{"compound": "Au2CuIn", "space_group": "I-4m2, tetragonal", "method": "HSE06", "remark": "doubtful: it includes the strain energy of another functional's geometry", "formation enthalpy [eV atom⁻¹]": -0.15}